First-principles data

kesterite-type ZnAg2GeSe4, Cl substitutional on Se (Cl_Se), substitution level 1/16 | r²SCAN | ΔE_sub: 0.06 eV
WSrBa2O6 in C2/m, no. 12, Se substitutional on O (Se_O) (5-fold site), substitution level 1/24 | HSE | ΔE_sub: 3.50 eV
Ir4Zr3 in R-3, no. 148, Au substitutional on Ir (Au_Ir) (14-fold site), substitution level 1/16 | LAK (remark: doubtful: it includes the strain energy of another functional's geometry) | ΔE_sub: 0.15 eV
Cd6S4SeTe in R3, no. 146, Al substitutional on Cd (Al_Cd) (next to 3 S and 1 Se), substitution level 1/12 | MACE-MPA-0+D3(BJ) (machine-learned potential) | ΔE_sub: -0.15 eV
trigonal GeSb4Te7, Re substitutional on Sb (Re_Sb) (site 1 of 2), substitution level 1/12 | GGA-PBEsol (remark: doubtful: it includes the strain energy of another functional's geometry) | ΔE_sub: 2.46 eV
Al3As2Sb in Pmn2_1, no. 31, Be substitutional on Al (Be_Al) (next to 4 As), substitution level 1/12 | optB88-vdW (remark: doubtful: it includes the strain energy of another functional's geometry) | ΔE_sub: 1.13 eV
HfGeO4 in I4_1/a, no. 88, Re substitutional on Hf (Re_Hf), substitution level 1/10 | PET-OMat-S+D3(BJ) (machine-learned potential) | ΔE_sub: 8.78 eV
AuSb4Te7 in P-3m1, no. 164, Bi substitutional on Sb (Bi_Sb) (site 2 of 2), substitution level 1/12 | PET-MAD-S 1.6 (machine-learned potential) (remark: doubtful: it includes the strain energy of another functional's geometry) | ΔE_sub: -0.33 eV
cubic pyrochlore Ta2Ca2O7, Na substitutional on Ca (Na_Ca), substitution level 1/8 | r²SCAN | ΔE_sub: 4.77 eV
Ca2Au3InGa4 in P-4m2, Al substituting for In, 1 in 4 | GGA-PBEsol | ΔE_sub: -0.27 eV
Nb5TiC2N4 in P1, no. 1, O substitutional on C (O_C) (next to 6 Nb), substitution level 1/8 | BEEF-vdW (remark: doubtful: it includes the strain energy of another functional's geometry) | ΔE_sub: -2.44 eV
Al5Zn2Sr in Immm, no. 71, Tl substitutional on Al (Tl_Al) (7-fold site), substitution level 1/20 | GGA-PBEsol | ΔE_sub: 0.54 eV
Cu3PS2Se2 in Pmn2_1, no. 31, Te substitutional on Se (Te_Se) (site 1 of 2), substitution level 1/8 | GGA-PBEsol | ΔE_sub: 0.63 eV
LiNbO3-type TiMgO3 in R3c, no. 161, P substitutional on Mg (P_Mg), substitution level 1/8 | HSE | ΔE_sub: 6.30 eV
TaNb4Se2S2 in C2/m, Br substituting for S, 1 in 6 | WC (remark: doubtful: it includes the strain energy of another functional's geometry) | ΔE_sub: 2.03 eV
Ga3NiPt4Y2 in C222, no. 21, Al substitutional on Ga (Al_Ga) (8-fold site), substitution level 1/9 | r²SCAN | ΔE_sub: -0.40 eV